First-principles data

- intermediate species in Ge–Si bond rupture via F⁻ attack on GeH₂F-SiH₃ (a molecular model of SiGe) in aqueous medium, 3 further explicit waters, etchant at 1 mol/L, direct path with no adduct; at this point: with the bond broken and a new group on the center: B3LYP-D4/C-PCM internuclear distance of the scissile Ge–Si bond to the leaving group 4.594 Å, d(Ge–O) of the new bond 2.119 Å, angle subtended at the central atom by the added group and the leaving group 40 degrees
- reaction GeH₄(g) + Si₂Cl₆(g) → GeH₃SiCl₃(g) + SiHCl₃(g): ωB97X-D3(BJ) length of the new germanium–silicon bond in the first reaction product 2.35 Å, MBO of the newly formed Ge–Si bond in product 1 0.97, Hirshfeld stockholder charge on the first product's germanium atom 0.19 e, Si–H internuclear separation for the new bond in the second-listed product 1.47 Å, second-product Mayer bond order for the newly created Si–H bond 0.94, Hirshfeld charge of the silicon atom in the second product 0.35 e